r²SCAN run on Ni2CaGe2 (space group I4/mmm) finished: computed band gap = 0.00 eV
r²SCAN run on TiHf3N (space group C2/m) finished: volume = 17.6 Å³/atom
r²SCAN run on Sc2GeO2 (space group I4/mmm) finished: bulk modulus = 83 GPa
r²SCAN run on Ga3Ti5 (space group I4/mcm) finished: largest atomic moment = 0.81 μB, magnetisation = 0.36 T, size of the spin polarisation at Fermi level = 12 %, lead of parallel spins over the best other order = 10 meV per magnetic atom